Simulation summary

Calculations on an In atom (bonded to 5 O and 1 H; to 6 O without the defect; 2.03 Å from the defect) at an O vacancy holding one H (charge -1; as H on metal; the missing O was bonded to 2 In and 2 Ga; nearest metals In at 1.9 Å, Ga at 2.1 Å, In at 2.2 Å, Ga at 2.3 Å and Ga at 3.4 Å) in amorphous ternary oxide containing indium and gallium in a mole ratio of 2 to 1 with DFT-r2SCAN (remark: such values missed their lab check, which had only other elements; a learned potential made the glass; it may ionize in a larger cell; metals trap two of the electrons, and in HSE06 such forms are almost never as stable as charge +1; includes a lasting rearrangement of the glass) yield a quadrupole coupling C_Q of ¹¹⁵In of -287 MHz and a field-gradient asymmetry η of 0.46.

Calculations on an In atom (bonded to 4 O; 3.61 Å from the defect) at an O vacancy holding one H (charge +1; as H on metal; the missing O was bonded to 3 In and 1 Zn; nearest metals In at 2.1 Å, In at 2.2 Å, In at 2.5 Å, Zn at 2.7 Å and In at 3.6 Å) in amorphous ternary oxide containing indium and zinc in a mole ratio of 2 to 1 with DFT-r2SCAN (remark: such values missed their lab check, which had only other elements; a learned potential made the glass; includes a lasting rearrangement of the glass; the sign means little, as η is near 1) yield a quadrupole coupling C_Q of ¹¹⁵In of -252 MHz and a field-gradient asymmetry η of 0.99.

With DFT-r2SCAN, we obtain for an In atom (bonded to 6 O; 2.39 Å from the defect) at interstitial H (charge -1; as a hydroxyl; nearest metals In at 2.4 Å, Zn at 2.4 Å, In at 2.5 Å, Ga at 2.6 Å and In at 3.1 Å) in amorphous In-Ga-Zn oxide (In:Ga:Zn = 3:2:1) (remark: such values missed their lab check, which had only other elements; a learned potential made the glass; metals trap two of the electrons, and in HSE06 such forms are almost never as stable as charge +1) a quadrupole coupling C_Q of ¹¹⁵In of -219 MHz and a field-gradient asymmetry η of 0.86.